monoclinic Al$_{2}$NiPt (space group No. 4) | PBEsol | minimum nearest-neighbour distance 2.445 Å
monoclinic yttrium hafnate (space group No. 12) | PBEsol | minimum nearest-neighbour distance 1.940 Å